DFT results

Within r2SCAN, Sr5CaO6 (C2/m) is found to have a mean Sr on-site force constant of 129 N/m, a mean Ca on-site force constant of 111 N/m and a mean O on-site force constant of 94 N/m.
Ba₅SrTe₆ (C2/m) was studied in r2SCAN+rVV10, where its mean Ba on-site force constant equals 61 N/m, its mean Sr on-site force constant equals 51 N/m and its mean Te on-site force constant equals 57 N/m.
Within r2SCAN+U, Br₆Na₂U (P3̄m1) is found to have a mean Na on-site force constant of 26 N/m, a mean U on-site force constant of 207 N/m and a mean Br on-site force constant of 50 N/m.
SSe₃Sn₂ (Pm) was studied in r2SCAN+rVV10, where its mean Sn on-site force constant equals 156 N/m, its mean Se on-site force constant equals 110 N/m and its mean S on-site force constant equals 107 N/m.
Within r2SCAN+U, K2SrNi(NO2)6 (Fm-3) is found to have a mean K on-site force constant of 18 N/m, a mean Sr on-site force constant of 110 N/m, a mean Ni on-site force constant of 206 N/m, a mean N on-site force constant of 688 N/m and a mean O on-site force constant of 361 N/m.
Within r2SCAN, LiRuIn2 (Fm-3m) is found to have a mean Li on-site force constant of 47 N/m, a mean Ru on-site force constant of 104 N/m and a mean In on-site force constant of 108 N/m.
Within r2SCAN, Li₄O₅Se (C2/c) is found to have a mean Li on-site force constant of 75 N/m, a mean Se on-site force constant of 797 N/m and a mean O on-site force constant of 239 N/m.
Ca₃Na₂O₁₀Si₃ (C2/c) was studied in r2SCAN, where its mean Na on-site force constant equals 60 N/m, its mean Ca on-site force constant equals 144 N/m, its mean Si on-site force constant equals 739 N/m and its mean O on-site force constant equals 288 N/m.
B₁₂Cl₁₂Cs₂ (R3̄) was studied in r2SCAN, where its mean Cs on-site force constant equals 17 N/m, its mean B on-site force constant equals 381 N/m and its mean Cl on-site force constant equals 131 N/m.
Within r2SCAN+rVV10, Ba₂InSe₅Y (Cmc2₁) is found to have a mean Ba on-site force constant of 68 N/m, a mean Y on-site force constant of 117 N/m, a mean In on-site force constant of 138 N/m and a mean Se on-site force constant of 89 N/m.
Na₂O₃S₂ (P2₁/c) was studied in r2SCAN, where its mean Na on-site force constant equals 41 N/m, its mean S on-site force constant equals 597 N/m and its mean O on-site force constant equals 346 N/m.
Within r2SCAN, Ba2ZnB6O12 (P-1) is found to have a mean Ba on-site force constant of 93 N/m, a mean Zn on-site force constant of 196 N/m, a mean B on-site force constant of 656 N/m and a mean O on-site force constant of 399 N/m.
Ba₂Cu₆O₁₃Sr₂Y₂ (Fmm2) was studied in r2SCAN, where its mean Ba on-site force constant equals 99 N/m, its mean Sr on-site force constant equals 82 N/m, its mean Y on-site force constant equals 175 N/m, its mean Cu on-site force constant equals 245 N/m and its mean O on-site force constant equals 150 N/m.
Within r2SCAN, CO₇SiY₂ (P1̄) is found to have a mean Y on-site force constant of 226 N/m, a mean Si on-site force constant of 734 N/m, a mean C on-site force constant of 896 N/m and a mean O on-site force constant of 336 N/m.
CdAlSbTe (R3m) was studied in r2SCAN+rVV10, where its mean Cd on-site force constant equals 83 N/m, its mean Al on-site force constant equals 124 N/m, its mean Sb on-site force constant equals 136 N/m and its mean Te on-site force constant equals 117 N/m.
Within r2SCAN, Co₄NiS₈V (R3m) is found to have a mean Ni on-site force constant of 179 N/m, a mean Co on-site force constant of 207 N/m, a mean V on-site force constant of 283 N/m and a mean S on-site force constant of 199 N/m.
Within r2SCAN+rVV10, GaS2 (P-1) is found to have a mean Ga on-site force constant of 185 N/m and a mean S on-site force constant of 153 N/m.
Within r2SCAN, As₂Pd (C2/c) is found to have a mean Pd on-site force constant of 168 N/m and a mean As on-site force constant of 191 N/m.
NiAs-type CrTe (P63/mmc) was studied in r2SCAN, where its mean Cr on-site force constant equals 65 N/m and its mean Te on-site force constant equals 80 N/m.
Within r2SCAN, CrSi2-type Ge₂Nb is found to have a mean Nb on-site force constant of 199 N/m and a mean Ge on-site force constant of 139 N/m.
Gd3SbO3 (C2/m) was studied in r2SCAN, where its mean Gd on-site force constant equals 173 N/m, its mean Sb on-site force constant equals 89 N/m and its mean O on-site force constant equals 137 N/m.
Within r2SCAN+rVV10, BiFMgO₂ (P4mm) is found to have a mean Bi on-site force constant of 239 N/m, a mean Mg on-site force constant of 216 N/m, a mean O on-site force constant of 197 N/m and a mean F on-site force constant of 77 N/m.
Within r2SCAN+U, BaFe₄O₇ (P6₃/m) is found to have a mean Ba on-site force constant of 78 N/m, a mean Fe on-site force constant of 293 N/m and a mean O on-site force constant of 195 N/m.
Within r2SCAN+rVV10, BaMgTe₂ (Pnma) is found to have a mean Ba on-site force constant of 57 N/m, a mean Mg on-site force constant of 57 N/m and a mean Te on-site force constant of 69 N/m.